Computed values

1. NH/TiN(111) (1 ML, adsorbed at the next-layer N sites), reaction N-H* + MoF6 → N-MoF5* + HF, slab cell with a surface area of 0.93 nm²: optB88-vdW//r2SCAN+rVV10 (remark: r2SCAN+rVV10 missed its lab check on barriers; crowded by its periodic images; the adsorbed molecule is an ion) surface reaction barrier starting from the adsorbed state 1.78 eV
2. β-Si3N4(0001) with 6.0 OH and 6.0 NH per nm², carrying the product of O-H* + MoCp2H2 → O-MoH(C5H5)2* + H2, reaction MoH(C5H5)2* + H2 → MoH2(C5H5)* + CpH, slab cell with a surface area of 1.50 nm²: HSE06-D3(BJ)//r2SCAN+rVV10 (remark: not checked against measurements; the slab has a lower form) surface reaction barrier starting from the adsorbed state 2.28 eV, E_TS relative to the separated reactants 2.19 eV, overall reaction energy, separated reactants to separated products 1.49 eV